{"compound": "alpha-Ga2O3", "system": "arsenic on the oxygen site, charge state -1", "method": "DFT-r2SCAN", "As off-site displacement Δr [Å]": 0.07}
{"compound": "cubic In2O3", "system": "arsenic on the oxygen site, charge state +1, As relaxed off-center", "method": "DFT-r2SCAN", "As off-site displacement Δr [Å]": 0.93}
{"compound": "zincblende BN", "system": "arsenic on the boron site, zero net charge", "method": "DFT-r2SCAN", "As off-site displacement Δr [Å]": 0.36}
{"compound": "GaP", "system": "arsenic on the gallium site, zero net charge", "method": "DFT-r2SCAN", "As off-site displacement Δr [Å]": 0.00}
{"compound": "ZnInGaO4", "space_group": "R3m", "system": "As on In's site, ordered model, charge +2", "method": "DFT-r2SCAN", "As off-site displacement Δr [Å]": 0.02}
{"compound": "zinc-blende AlP", "space_group": "F-43m", "system": "As on Al's site, charge +2", "method": "DFT-r2SCAN", "As off-site displacement Δr [Å]": 0.00}